Task: estimate the HSE06, on r2SCAN's cells result for BaVN2 [Cmce, orthorhombic].
Answer: pressure coefficient of the HSE06 band gap -3.6 meV per GPa and HSE06 band gap volume deformation potential 0.34 eV